Calculated properties

At the DD-PBE0 on HSE06 geometries level, Cl_{O}-F_{O} in α-Al₂O₃ (R-3c) (charge state +1, total spin 1/2, approximate point group C1) (remark: this charge is never the stable one) shows a total spin population on the Al atoms of 0.53 electrons, a total spin population on the Cl atoms of 0.02 electrons, a total spin population on the F atoms of 0.15 electrons and a total spin population on the O atoms of 0.30 electrons.
At the DD-PBE0 on HSE06 geometries level, Os on Al's site in wurtzite AlN (P63mc) (charge 0, spin 1/2, about Cs symmetry) shows a total spin population on the Al atoms of 0.09 electrons, a total spin population on the N atoms of 0.26 electrons and a total spin population on the Os atoms of 0.65 electrons.